First-principles data

HfO2 (hafnium oxide) (space group Pmn21, No. 31), [100]–[010] shear strain: +2.25%; LDA; mean electron mass 1.06 m_e
C7H6N4Te3 (space group P-1, No. 2); HSE06+D3; mean electron mass 1.05 m_e